Calculated properties

According to r2SCAN, an O atom (bonded to 2 In and 1 Ga; 3.80 Å from the defect) at an O vacancy (charge 0; the missing O was bonded to 1 In and 2 Ga; nearest metals Ga at 1.7 Å, In at 2.0 Å, Ga at 2.1 Å, Ga at 3.0 Å and Zn at 3.3 Å) in a-InGaZnO4 obtained at a quenching rate of 270 K ps⁻¹ (remark: not checked against measurements; a learned potential made the glass; with the core hole its sign may differ) has an initial-state ΔBE(O 1s) vs. the O mean in the defect-free film of -0.40 eV and an initial-state ΔBE(O 1s) vs. the same atom without the defect of -0.16 eV.

At the transition-state theory on rev-vdW-DF2//r²SCAN+rVV10 (no better than guessing on published processes) level, the initial uptake of MoOCl4 with no inhibitor on bare Mo(110) versus amorphous TiO2 with 4.1 OH per nm² (precursor at 10 Pa) (remark: this method missed its lab check on sticking probabilities; first steps on ideal surfaces, not a film's selectivity; one patch of a glass that a learned potential made; this approach missed its lab check on selectivity; uptake on Mo(110) may be too high) shows a log10 uptake rate on Mo(110) minus log10 uptake rate on TiO2 at 250 °C of 0.9, a log10 uptake rate on Mo(110) minus log10 uptake rate on TiO2 at 400 °C of 1.8 and a log10 uptake rate on Mo(110) minus log10 uptake rate on TiO2 at 550 °C of 2.3.

According to r²SCAN+rVV10//rev-vdW-DF2, CH2NH2 on the mixed cobalt/silicon-terminated CoSi2 (110) surface (remark: the same calculation in rev-vdW-DF2 missed its lab check) has a formation energy (gas-phase references: CH4, NH3, H2) of 0.15 eV.

According to r²SCAN on HSE06 geometries, an iron interstitial defect paired with a substitutional gallium atom in elemental silicon (charge +1, spin 2, about Cs symmetry, nucleus: Si with 4 Si at 2.36 to 2.40 Å and 1 Fe at 2.89 Å, 2.89 Å from the atom with the most spin, mean of 2 alike) has an integrated spin magnetization in the atom's Voronoi volume of 0.000 electrons.

According to rev-vdW-DF2//r²SCAN+rVV10, adsorbed TaCl5 on a bare monoclinic HfO2 (-111) surface (not dissociated, surface concentration 0.76E14 cm-2) (remark: not checked against measurements) has an adsorption energy, defined as E(adsorbate/surface) − E(surface) − E(free adsorbate) of -2.95 eV.

At the PBE0-D3(BJ) level, the gas-phase reaction MoO(NEt2)4 → MoO(NEt2)3 + NEt2 shows a Mo-N internuclear distance to the outgoing ligand in the undissociated reactant of 2.033 Å, a total Wiberg-Mayer bond order to the leaving ligand of 0.83, a reciprocal of the compliance constant of the bond that breaks of 248 N/m, a net charge on the dissociating ligand in the undissociated reactant from Bader analysis of -0.38 e and an electronic dissociation energy to unrelaxed fragments of 258 kJ mol⁻¹.

According to DD-PBE0 on HSE06 geometries, aluminum incorporated on the silicon sublattice paired with aluminum incorporated on the silicon sublattice in α-quartz silicon(IV) oxide (P3_221, trigonal) (charge -1, spin 1/2, about C1 symmetry, nucleus: Si with 4 O at 1.58 to 1.62 Å, 3.47 Å from the atom with the most spin) has an integrated spin magnetization in the atom's Voronoi volume of 0.000 electrons.

At the r²SCAN+rVV10 level, the reaction Si-N + NH3 → Si-NH2 + H-N of one molecule with one Si-N bond in hydrogenated amorphous silicon carbonitride (a-SiCN:H, 39 at.% H, Si36N22C28H54 cell) (at one 1.72 Å bond picked as typical, with the attacked Si bonded to 2 N and 2 C, and the leaving N to 3 Si at angles of 113° and 121° to the bond, with the molecule beside it, before it reacts) (remark: the glass is a bond-switching model) shows a q_Bader(attacked Si) of 2.95 e, a partial charge (Bader) on the leaving N of -2.33 e, a Bader charge q of the N from the incoming molecule of -1.18 e and a Bader charge of the transferred hydrogen of 0.40 e.